rock-salt strontium monoselenide by PBE0 -> lattice constant a 6.268 Å; vs observed: a = 6.24 Å (NaCl type)